Computed values

Task: estimate the EAM (force field) result for B2 WMo (Pm-3m) (biaxially strained by -0.75% in the (001) plane).
Answer: volume per atom 16 Å³ per atom